DFT results

Q: What does r2SCAN with HSE06 band edges give for the point defect C$_{O}$ in rhombohedral alite (C3S) (site 9b at 0.12 0.88 0.46) (remark: The perfect crystal gains by a distortion that a defect or a carrier set off in another calculation, so it is probably unstable at 0 K, and these numbers are for the undistorted form)?
A: The (3+/2+) defect level above the top of the valence band is 0.94 eV, the (3+/2+) defect level below the bottom of the conduction band is 3.88 eV, the (2+/+) defect level above the top of the valence band is 1.59 eV, the (2+/+) defect level below the bottom of the conduction band is 3.23 eV, the (-/2-) defect level above the top of the valence band is 3.77 eV and the (-/2-) defect level below the bottom of the conduction band is 1.05 eV.

Q: What does HSE give for the point defect O$_{i}$ in foordite tin niobate (remark: further charges may be stable)?
A: The (0/2-) defect level above the top of the valence band is 1.58 eV and the (0/2-) defect level below the bottom of the conduction band is 0.92 eV.

Q: What does HSE give for the point defect H$_{i}$ in monoclinic CdZnTe$_2$ (Cm)?
A: The (+/-) defect level above the top of the valence band is 1.01 eV and the (+/-) defect level below the bottom of the conduction band is 0.83 eV.

Q: What does DD-RSH-CAM give for the point defect P$_{N}$ in gamma-trisilicon tetranitride (remark: further charges may be stable)?
A: The (-/2-) defect level above the top of the valence band is 4.89 eV and the (-/2-) defect level below the bottom of the conduction band is 0.51 eV.

Task: estimate the r2SCAN with HSE06 band edges result for the point defect V$_{Ag}$ in monoclinic Ag$_4$HgGe$_2$S$_7$ (Cc) (site 4a at 0.21 0.31 0.07).
Answer: (+/-) defect level above the top of the valence band 0.40 eV and (+/-) defect level below the bottom of the conduction band 1.22 eV

Q: What does DD-RSH-CAM give for the point defect Si$_{Al}$ in orthorhombic CaAl$_4$S$_7$ (Pmn2$_1$) (site 4b at 0.12 0.65 0.22)?
A: The (+/-) defect level above the top of the valence band is 3.94 eV and the (+/-) defect level below the bottom of the conduction band is 1.56 eV.

Task: estimate the HSE result for the point defect Sb$_{Ge}$ in monoclinic LaInGeS$_4$ (P2$_1$).
Answer: (+/-) defect level above the top of the valence band 0.82 eV and (+/-) defect level below the bottom of the conduction band 1.35 eV

Q: What does DD-RSH-CAM give for the point defect Vac$_{O}$ in beta-silver vanadium trioxide (Cm) (site 2a at 0.43 0 0.85)?
A: The (2+/+) defect level above the top of the valence band is 0.98 eV, the (2+/+) defect level below the bottom of the conduction band is 2.77 eV, the (+/-) defect level above the top of the valence band is 2.89 eV and the (+/-) defect level below the bottom of the conduction band is 0.86 eV.

Task: estimate the r2SCAN with HSE06 band edges result for F on S's site in KHfS2F (P21/m) (site 2e at 0.66 0.25 0.37).
Answer: (+/0) defect level above the top of the valence band 2.67 eV and donor ionization energy (+/0) 0.08 eV

Task: estimate the r2SCAN with HSE06 band edges result for the point defect V$_{In}$ in pyrochlore indium digermanate.
Answer: (3+/2+) defect level above the top of the valence band 0.30 eV, (3+/2+) defect level below the bottom of the conduction band 2.79 eV, (2-/3-) defect level above the top of the valence band 1.49 eV and (2-/3-) defect level below the bottom of the conduction band 1.59 eV

Q: What does DD-RSH-CAM give for the point defect Cr$_{i}$ in tetragonal ZrO$_2$ (zirconium oxide) (P4$_2$/nmc) (remark: further charges may be stable)?
A: The (5+/3+) defect level above the top of the valence band is 1.80 eV, the (5+/3+) defect level below the bottom of the conduction band is 4.86 eV, the (3+/+) defect level above the top of the valence band is 4.99 eV, the (3+/+) defect level below the bottom of the conduction band is 1.67 eV, the (+/0) defect level above the top of the valence band is 6.06 eV and the donor ionization energy (+/0) is 0.60 eV.

Task: estimate the DD-RSH-CAM result for Si on Ga's site in AgGaGeS4 (I-4).
Answer: (+/-) defect level above the top of the valence band 2.85 eV and (+/-) defect level below the bottom of the conduction band 0.89 eV

Task: estimate the r2SCAN+rVV10 with HSE06 band edges result for the point defect V$_{S}$ in monoclinic Bi$_3$SbS$_6$ (P2$_1$/m) (site 2e at 0.75 0.25 0.2) (remark: further charges may be stable).
Answer: (2+/0) defect level above the top of the valence band 1.16 eV and (2+/0) defect level below the bottom of the conduction band 0.38 eV

Q: What does r2SCAN with HSE06 band edges give for the point defect Tm$_{Sr}$ in orthorhombic SrMgSi (Pnma) (remark: 4f levels left out)?
A: The (+/0) defect level above the top of the valence band is 0.35 eV and the donor ionization energy (+/0) is 0.01 eV.

Q: What does r2SCAN with HSE06 band edges give for the point defect S$_{O}$ in cubic Sr(NO$_3$)$_2$ (strontium dinitrate) (Pa$\bar{3}$) (remark: further charges may be stable)?
A: The (2+/0) defect level above the top of the valence band is 1.21 eV and the (2+/0) defect level below the bottom of the conduction band is 4.67 eV.

Task: estimate the r2SCAN with HSE06 band edges result for the point defect Mn$_{Ta}$ in orthorhombic NaTa$_3$O$_8$ (Ibam) (site 8j at 0.24 0.26 0).
Answer: (+/0) defect level above the top of the valence band 0.80 eV, donor ionization energy (+/0) 3.44 eV, acceptor ionization energy (0/-) 1.22 eV, (0/-) defect level below the bottom of the conduction band 3.02 eV, (-/2-) defect level above the top of the valence band 2.54 eV and (-/2-) defect level below the bottom of the conduction band 1.69 eV

Task: estimate the r2SCAN with HSE06 band edges result for O on P's site in Be2Ge2AsP3 (C2) (site 2b at 0 0.78 0.5).
Answer: (+/0) defect level above the top of the valence band 0.23 eV, donor ionization energy (+/0) 1.25 eV, acceptor ionization energy (0/-) 0.87 eV and (0/-) defect level below the bottom of the conduction band 0.61 eV

Task: estimate the r2SCAN+rVV10 with HSE06 band edges result for the point defect Li$_{Cd}$ in orthorhombic Cs$_2$CdSn$_3$Se$_8$ (P2$_1$2$_1$2$_1$) (remark: further charges may be stable).
Answer: acceptor ionization energy (0/-) 0.82 eV and (0/-) defect level below the bottom of the conduction band 1.20 eV

Task: estimate the r2SCAN with HSE06 band edges result for the point defect Mg$_{Ga}$ in cubic Ga$_8$As$_7$P (F$\bar{4}$3m) (site 16e at 0.62 0.62 0.62).
Answer: acceptor ionization energy (0/-) 0.03 eV and (0/-) defect level below the bottom of the conduction band 1.46 eV

Q: What does HSE give for the point defect V$_{H}$ in monoclinic C$_9$H$_5$N$_3$ (P2$_1$/c) (site 4e at 0.16 0.6 0.57)?
A: The (+/0) defect level above the top of the valence band is 1.51 eV and the donor ionization energy (+/0) is 1.61 eV.

Q: What does r2SCAN with HSE06 band edges give for the point defect H$_{i}$ in monoclinic Cu$_2$ZnSiSe$_2$S$_2$ (C2)?
A: The (+/-) defect level above the top of the valence band is 0.89 eV and the (+/-) defect level below the bottom of the conduction band is 1.17 eV.

Task: estimate the r2SCAN+rVV10 with HSE06 band edges result for N on Te's site in Ag2Ga2TeSe3 (C2).
Answer: acceptor ionization energy (0/-) 0.04 eV and (0/-) defect level below the bottom of the conduction band 1.33 eV

Task: estimate the r2SCAN+rVV10 with HSE06 band edges result for the point defect V$_{O}$ in trigonal SnB$_2$O$_3$F$_2$ (P31m) (remark: further charges may be stable).
Answer: (2+/0) defect level above the top of the valence band 2.71 eV, (2+/0) defect level below the bottom of the conduction band 3.09 eV, (0/2-) defect level above the top of the valence band 4.57 eV and (0/2-) defect level below the bottom of the conduction band 1.23 eV

Q: What does HSE give for the point defect V$_{O}$ in triclinic Bi$_7$Ta$_3$O$_{18}$ (P1) (site 1a at 0.32 0.47 0.93) (remark: further charges may be stable)?
A: The (2+/0) defect level above the top of the valence band is 2.50 eV and the (2+/0) defect level below the bottom of the conduction band is 1.16 eV.